Al5Si (P-62m), (10-10) surface, 12.7 Å film | HSE12s (remark: doubtful) | density of states N(E) averaged over approximately EF ± 0.2 eV 0.374 states/eV per atom
Zr3GeO (Cmcm, No. 63) | DFT-PBEsol | density of states N(E) averaged over approximately EF ± 0.2 eV 0.408 states/eV per atom | VRH shear modulus G 81.72 GPa | polycrystalline Young's modulus (Hill) 210.2 GPa | ν_VRH 0.286 | isotropic aggregate VP 6.087 km s⁻¹ | polycrystalline shear wave velocity 3.331 km s⁻¹
pentacopper silicide(10-10) (P-62m, No. 189), 3.8 Å thick film | HSE12s | density of states N(E) averaged over approximately EF ± 0.2 eV 0.262 states/eV per atom
AgAl8 (I4/mmm, No. 139) | DFT-PBEsol | density of states N(E) averaged over approximately EF ± 0.2 eV 0.335 states/eV per atom
Pt5Cu (Cmmm, No. 65) | DFT (r2SCAN) | density of states N(E) averaged over approximately EF ± 0.2 eV 0.957 states/eV per atom
AgSn2Sb (R-3m), (11-20) surface, 8.4 Å film | hybrid DFT (HSE06) (remark: doubtful) | density of states N(E) averaged over approximately EF ± 0.2 eV 0.408 states/eV per atom
TiCo5Al4 (P4/mmm, No. 123) | DFT (r2SCAN) | density of states N(E) averaged over approximately EF ± 0.2 eV 0.356 states/eV per atom | spin polarization around the Fermi energy 45.81 % | largest local spin magnetic moment μ_spin 0.869 Bohr magnetons
Sc6RuP2(10-10) (P-62m, No. 189), 12.4 Å thick film | HSEsol+SOC | density of states N(E) averaged over approximately EF ± 0.2 eV 0.629 states/eV per atom